Q: What does G0W0@ωB97X-D3(BJ)//ωB97X-D3(BJ) give for gaseous Se(OH)(OEt) (name: ethoxo(hydroxo)selenium) (remark: not checked against measurements)?
A: The binding energy of the occupied level numbered 12 from the HOMO, degenerate sets counted once is 20.4 eV, the binding energy of the occupied level numbered 13 from the HOMO, degenerate sets counted once is 22.0 eV, the binding energy of the occupied level numbered 14 from the HOMO, degenerate sets counted once is 24.5 eV, the binding energy of the occupied level numbered 15 from the HOMO, degenerate sets counted once is 31.1 eV and the binding energy of the occupied level numbered 16 from the HOMO, degenerate sets counted once is 32.0 eV.

Q: What does DFT-HSE06 give for a Si monovacancy near the interface between SiO2 and Si(111) (8.0 Å deep on the Si side of interface 1, 4 Si bonds at the site) (remark: one site in one model; a metastable level; a nearby site is lower; a lower state of another sort isn't counted; this method missed its lab check)?
A: The (-1/-2) charge transition level above the VBM of amorphous SiO2 is 4.33 eV and the trap depth below the conduction band of amorphous SiO2, -1/-2 transition is 3.14 eV.

Task: estimate the DD-PBE0 on HSE06 geometries result for Si on Zr's site next to Si on Zr's site in monoclinic ZrO2 [P21/c] (charge -1, spin 1/2, about C1 symmetry, nucleus: Zr with 7 O at 2.03 to 2.31 Å, 5.79 Å from the atom with the most spin) (remark: this charge is never the stable one).
Answer: Voronoi spin population of the atom 0.012 electrons

Q: What does DFT-r2SCAN give for interstitial O near the interface of SiO2 with the ±c faces of 4H-SiC (a-SiO2 on 4H-SiC(000-1), C face, interface 2, 3.9 Å into the SiO2, neighbours 2 Si at q = 0, 2 Si at q = -2) (remark: one site in one model; includes a wider rearrangement of the stack; its rebonding leaves an atom further out short of a bond; the defect moves or rebonds away from this site; not converged with the cell's size; its depth differs with its charge; the same calculation in HSE06 missed its lab check)?
A: The defect effective U parameter centered on charge state -1 is 0.04 eV.